Simulation summary

[optB88-vdW] Cs2Ca2PAs (P4mm), Na substituting for Ca, 1 in 8: total spin moment per cell = 1 μ_B, maximum spin magnetic moment on a single atom = 0.084 μ_B
[DFT-r2SCAN] NaYIn2I6 (R3), neutral I vacancy (site 1 of 2), 30 atoms per supercell: total spin moment per cell = 1 μ_B, maximum spin magnetic moment on a single atom = 0.090 μ_B
[DFT-HSE06] NpOSe (P4/nmm), S-for-Se substitution, site fraction 1/8: total spin moment per cell = 24.02 μ_B, maximum spin magnetic moment on a single atom = 2.792 μ_B
[EV93] CdZnTe2 (P3m1), vanadium-for-Zn substitution, site fraction 1/9: total spin moment per cell = 3.004 μ_B, maximum spin magnetic moment on a single atom = 2.573 μ_B
[SOGGA] Ga3BP4 (Amm2), neutral P interstitial, 32-atom cell (remark: doubtful: the moment doesn't fit the electron count, so bands are partly filled on this k-mesh): total spin moment per cell = 0.564 μ_B, maximum spin magnetic moment on a single atom = 0.082 μ_B
[r2SCAN+rVV10] BeLa3CrS7 (P63), neutral S vacancy (site 1 of 3), 24 atoms per supercell (remark: not the ground state): total spin moment per cell = 8 μ_B, maximum spin magnetic moment on a single atom = 3.551 μ_B
[PBEsol+D3(BJ)] Ga4Al2PAs5 (Pm), neutral As vacancy (site 5 of 5), 24-atom cell (remark: doubtful: the moment doesn't fit the electron count, so bands are partly filled on this k-mesh): total spin moment per cell = 0.712 μ_B, maximum spin magnetic moment on a single atom = 0.159 μ_B
[B3LYP] B4P3Sb (Amm2), neutral Sb self-interstitial, 64 atoms per supercell: total spin moment per cell = 1 μ_B, maximum spin magnetic moment on a single atom = 0.045 μ_B
[HLE17] chalcopyrite copper aluminum telluride, W-for-Cu substitution, site fraction 1/8: total spin moment per cell = 1.004 μ_B, maximum spin magnetic moment on a single atom = 0.558 μ_B
[DFT-r2SCAN] YbNi4Au (F-43m), neutral Yb vacancy, 24 atoms per supercell (remark: doubtful; 4f moments left out): total spin moment per cell = 9.616 μ_B
[DFT-r2SCAN] AgP2BiS6 (P-1), Zr substituting for Bi, 1 in 4: total spin moment per cell = 1 μ_B, maximum spin magnetic moment on a single atom = 0.517 μ_B
[r2SCAN-L] MgFePO5 (P1), neutral Fe vacancy, 32 atoms per supercell: total spin moment per cell = 4 μ_B, maximum spin magnetic moment on a single atom = 3.046 μ_B
[DFT (LDA)] MgCd3Se4 (P3m1), Sb-for-Se substitution (site 1 of 4), site fraction 1/16 (remark: doubtful: the moment doesn't fit the electron count, so bands are partly filled on this k-mesh): total spin moment per cell = 0.556 μ_B, maximum spin magnetic moment on a single atom = 0.284 μ_B
[DFT (LDA)] InAl3P4 (P-4m2), Sn-for-In substitution, site fraction 1/4 (remark: doubtful): total spin moment per cell = 0.000 μ_B, maximum spin magnetic moment on a single atom = 0.000 μ_B
[DD-r2SCANH] rocksaline MgMoN2, Cr-for-Mg substitution, site fraction 1/8: total spin moment per cell = 4 μ_B, maximum spin magnetic moment on a single atom = 3.360 μ_B
[rVV10] beta-As2Te3 (R-3m), Cr substituting for Te (3-fold site), 1 in 21 (remark: doubtful: the moment doesn't fit the electron count, so bands are partly filled on this k-mesh): total spin moment per cell = 3.13 μ_B, maximum spin magnetic moment on a single atom = 3.112 μ_B
[DFT-PBEsol] La3InO6 (Cmc21), Pb substituting for In, 1 in 4: total spin moment per cell = 1 μ_B, maximum spin magnetic moment on a single atom = 0.252 μ_B
[DFT-PBEsol] ZnIn2GeO6 (R3), Cd-for-In substitution (site 1 of 2), site fraction 1/8: total spin moment per cell = 1 μ_B, maximum spin magnetic moment on a single atom = 0.103 μ_B
[vdW-DF2] SrCrO4 (I41/a), V substituting for Cr, 1 in 4: total spin moment per cell = 1.002 μ_B, maximum spin magnetic moment on a single atom = 0.177 μ_B
[DFT-PBEsol] BeV2O6 (C2), N-for-O substitution (site 3 of 3), 2.78% N doping (remark: doubtful: the cell isn't fully relaxed): total spin moment per cell = 1 μ_B, maximum spin magnetic moment on a single atom = 0.558 μ_B
[optB88-vdW] Sr2ZnAsBi (P21/m), neutral Zn on the Bi site, 30 atoms per supercell (remark: doubtful: a missing or small moment may come from starting with too little spin, or none): total spin moment per cell = 0.000 μ_B, maximum spin magnetic moment on a single atom = 0.000 μ_B
[r2SCAN+D3(BJ)] copper(II) metasilicate (Pmma), P-for-Si substitution, 25% P doping (remark: not the ground state): total spin moment per cell = 3 μ_B, maximum spin magnetic moment on a single atom = 0.554 μ_B
[DFT-PBEsol] Cd5Se3Te2 (Cm), As-for-Te substitution (site 1 of 2), site fraction 1/6 (remark: doubtful: the moment doesn't fit the electron count, so bands are partly filled on this k-mesh): total spin moment per cell = 0.518 μ_B, maximum spin magnetic moment on a single atom = 0.077 μ_B
[DFT-PBEsol] Ba2Sc2O5 (P4/mmm), Sr-for-Sc substitution, site fraction 1/8: total spin moment per cell = 0.993 μ_B, maximum spin magnetic moment on a single atom = 0.156 μ_B